First-principles data

Mo(110)-(2×1) with 0.5 ML of O in threefold hollow sites, Cl atom (bonded to Ta, and to 2 Mo of the surface; one of 2 alike) of intact adsorbed TaCl5, adsorbate coverage of 0.89 per nm² by RPBE ΔSCF on r²SCAN+rVV10 geometries (remark: its lab check passed, but had no case like this; at best metastable, as a reacted form is lower) -> Cl 2p3/2 binding energy (referenced to the Fermi level, calibrated to one measured line) 198.90 eV
am-HfO2 with a surface OH concentration of 6.7 per nm², Cl atom (in ClMoO2; bonded to Mo; accepting an H bond from O) of the adsorbed product of the step O-H* + MoO2Cl2 → O-MoO2Cl* + HCl, adsorbate coverage of 0.84 per nm² by r²SCAN ΔSCF on r²SCAN+rVV10 geometries (remark: its lab check passed, but had no case like this; one small patch, and a learned potential made the glass; the product may have lower forms) -> binding energy Eb of the chlorine 2p3/2 level with respect to the vacuum level of the surface without adsorbates (calibrated to one measured line) 203.20 eV
silicon (100) surface (2×1) whose dimers each carry one hydrogen atom and one OH group, with all the groups on the same side of the row, Cl atom (bonded to Al; accepting an H bond from O) of intact adsorbed AlMe2Cl, adsorbate coverage of 0.85 per nm² by r²SCAN ΔSCF on r²SCAN+rVV10 geometries (remark: its lab check passed, but had no case like this) -> binding energy Eb of the chlorine 2p3/2 level with respect to the vacuum level of the surface without adsorbates (calibrated to one measured line) 203.17 eV
am-SiO2 with a surface concentration of 4.1 Si-CH3 moieties per nm², Cl atom (in Cl3Zr; bonded to Zr; one of 3 alike) of reacted ZrCl4 (split into Cl3Zr (on O) and Cl (on Si)), adsorbate coverage of 0.69 per nm² by r²SCAN ΔSCF on r²SCAN+rVV10 geometries (remark: its lab check passed, but had no case like this; one small patch, and a learned potential made the glass; other products may be lower) -> binding energy Eb of the chlorine 2p3/2 level with respect to the vacuum level of the surface without adsorbates (calibrated to one measured line) 204.53 eV
pristine surface of amorphous Al2O3, Cl atom (bonded to Hf; Cl-Hf 2.36 Å) of intact adsorbed HfCl4, adsorbate coverage of 0.90 per nm² by r²SCAN ΔSCF on r²SCAN+rVV10 geometries (remark: its lab check passed, but had no case like this; one small patch, and a learned potential made the glass; at best metastable, as a reacted form is lower) -> binding energy Eb of the chlorine 2p3/2 level with respect to the vacuum level of the surface without adsorbates (calibrated to one measured line) 204.69 eV
beta-Si3N4 (0001) (clean surface), Cl atom (bonded to Si, and to Si of the surface; Cl-Si 2.20 Å, Cl-surface Si 2.26 Å; one of 2 alike) of intact adsorbed SiCl4, adsorbate coverage of 0.67 per nm² by r²SCAN ΔSCF on r²SCAN+rVV10 geometries (remark: its lab check passed, but had no case like this; the surface is metastable, as it has a lower form; at best metastable, as a reacted form is lower) -> binding energy Eb of the chlorine 2p3/2 level with respect to the vacuum level of the surface without adsorbates (calibrated to one measured line) 206.62 eV
(2×2) phase of fcc-site O on Ir(111) at 1/4 ML coverage, Cl atom (in Cl2Si; bonded to Si, and to Ir of the surface) of reacted Si2Cl6 (split into Cl2Si (on Ir and O), Cl3OSi (with O from the slab, on Ir) and Cl (on Ir)), adsorbate coverage of 0.98 per nm² by r²SCAN ΔSCF on r²SCAN+rVV10 geometries (remark: its lab check passed, but had no case like this; other products may be lower) -> Cl 2p3/2 binding energy (referenced to the Fermi level, calibrated to one measured line) 198.82 eV
bare Ru(0001), Cl atom (in Cl3MoO; bonded to Mo, and to 2 Ru of the surface; one of 2 alike) of the adsorbed product of the step MoOCl4 → MoOCl3* + Cl*, coverage 0.99 per nm² by r²SCAN ΔSCF on r²SCAN+rVV10 geometries (remark: its lab check passed, but had no case like this; the product may have lower forms) -> Cl 2p3/2 binding energy (referenced to the Fermi level, calibrated to one measured line) 198.67 eV
adsorbate-free Rh(111), Cl atom (bonded to Si) of intact adsorbed SiCl2, adsorbate coverage of 1.01 per nm² by r²SCAN ΔSCF on r²SCAN+rVV10 geometries (remark: its lab check passed, but had no case like this; at best metastable, as a reacted form is lower) -> Cl 2p3/2 binding energy (referenced to the Fermi level, calibrated to one measured line) 198.84 eV
bare Co(0001), Cl atom (bonded to 3 Co of the surface; one of 2 alike) of reacted BCl3 (split into BCl (on Co) and 2 × Cl (on Co)), coverage 1.19 per nm² by RPBE ΔSCF on r²SCAN+rVV10 geometries (remark: its lab check passed, but had no case like this; other products may be lower) -> Cl 2p3/2 binding energy (referenced to the Fermi level, calibrated to one measured line) 198.67 eV
adsorbate-free In2O3(111) in the bixbyite structure, Cl atom (in Cl3Hf; bonded to Hf; Cl-Hf 2.32 Å) of the adsorbed product of the step HfCl4 → HfCl3* + Cl*, adsorbate coverage of 0.56 per nm² by r²SCAN ΔSCF on r²SCAN+rVV10 geometries (remark: its lab check passed, but had no case like this; the product may have lower forms) -> binding energy Eb of the chlorine 2p3/2 level with respect to the vacuum level of the surface without adsorbates (calibrated to one measured line) 203.68 eV
bare Pnma-NiSi(010) (shortest cell edge along b), Cl atom (bonded to Si of the surface) of reacted TiCl4 (split into Cl3Ti (on Ni and Si) and Cl (on Si)), adsorbate coverage of 0.89 per nm² by PBEsol ΔSCF on r²SCAN+rVV10 geometries (remark: its lab check passed, but had no case like this; the thin slab distorts; the surface is metastable, as it has a lower form; other products may be lower) -> Cl 2p3/2 binding energy (referenced to the Fermi level, calibrated to one measured line) 198.44 eV